DFT results

## Q³ α-cristobalite SiO2(101) surface (4.9 SiOH nm⁻²), band of the Si-O stretch of OH bonded to Hf and Si (mixed with the C-C stretch of CH3 bonded to C; one mode per cell) at the reacting site after the step O-H* + Hf(OiPr)4 → O-Hf(OiPr)3* + iPrOH, A_cell = 1.6 nm²
r²SCAN+rVV10 results
remark: not checked against measurements; the product may have lower forms
infrared intensity (per cell, field normal to the surface): 18 km/mol